Computed values

Formula, Symmetry, System, Functional, Enthalpy of formation [eV atom⁻¹]
KCuSb2TeSe3, "Cmcm, No. 63", -, r2SCAN+rVV10, -0.43
EuCo2Ni2B4, "P-4, No. 81", -, DFT-PBE, -0.39
Ba2Hg2O3I2, "P-1, No. 2", -, DFT (LDA), -1.62
Cr3N2, "I4/mmm, No. 139", spin-paired calculation, DFT-PBE, -0.31